| formula | symmetry | case | theory | remark | result |
|---|---|---|---|---|---|
| Sr2YScAg2S2Se4 | C2/m, No. 12 | - | r²SCAN | - | theoretical density 5.243 g/cc; mean nearest-neighbour distance 2.668 angstrom; a-axis length 13.56 angstrom; b lattice parameter 4.110 angstrom; c-axis lattice parameter 10.28 angstrom; ∠(a, c) of the conventional cell 90.45 degrees |
| HfSeHBr | R3m, No. 160 | freestanding sheet, 2L | BEEF-vdW | doubtful | E_vac − E_CBM 5.33 eV |
| Cs2PdSe2 | Immm, No. 71 | - | GGA-PBEsol | - | incompressibility 29 GPa |
| ZrPt2Ag | I4/mmm | Cu substituting for Pt, 1 in 16 | PET-OMAD-S (machine-learned potential) | - | substitution energy 1.39 eV |
| NbPd2 | Immm, No. 71 | indium-on-niobium substitution, site fraction 1/9 | r²SCAN+SOC | doubtful: it includes the strain energy of another functional's geometry | substitution energy 0.46 eV |
| Sr2AgGa | P4/mmm, No. 123 | neutral antisite silver on the gallium sublattice, 32 atoms per supercell, pure elements as reference | HSE | doubtful: it includes the strain energy of another functional's geometry | formation energy E_f 0.10 eV |
| Pt5Cu | Pm, No. 6 | - | GGA-PBEsol | - | atomic volume 14.6 Å³ per atom |
| Ti6Bi2P | - | slab model of the (10-10) surface, about 12 Å thick, orientation given in the ordered crystal's axes, with tantalum in place of the outermost titanium | GGA-PBEsol | - | electron work function 4.13 eV |
| CaMg6Zn6(10-11) | P6/mmm, No. 191 | 8.4 Å thick film | r²SCAN | doubtful | N(E) within ~0.2 eV of E_F 0.373 states/eV per atom |
| PtAu2Sn3 | R-3c, No. 167 | germanium-on-tin substitution, site fraction 1/12 | HSE | - | N(E) within ~0.4 eV of E_F 0.288 states/eV per atom |
| SrPtIn(001) | P213, No. 198 | 7.0 Å thick film | r²SCAN | - | N(E) within ~0.2 eV of E_F 0.426 states/eV per atom |
| Y3IrPd2Al3 | P31m, No. 157 | gold-on-palladium substitution, site fraction 1/6 | r²SCAN-L | doubtful: it includes the strain energy of another functional's geometry | substitution energy 0.16 eV |
| Hf3STe5 | P3m1, No. 156 | antimony-on-tellurium substitution (site 5 of 5), site fraction 1/20 | rVV10 | - | substitution energy 1.32 eV |
| LiZnCl3 | - | freestanding sheet | HISS | - | calculated largest gap near E_F 7.011 eV; calculated E_gap (HOMO-LUMO) 7.011 eV |
| NbTeI3 | P2/c | sheet, 1 layer | DFT-LDA | - | E_vac − E_CBM 4.68 eV |
| LiZn2GaO4 | I-42m, No. 121 | neutral vacancy on the lithium sublattice, 32-atom simulation cell | r²SCAN | - | total magnetic moment per cell 1 Bohr magnetons; highest spin magnetic moment among all atomic sites 0.175 Bohr magnetons |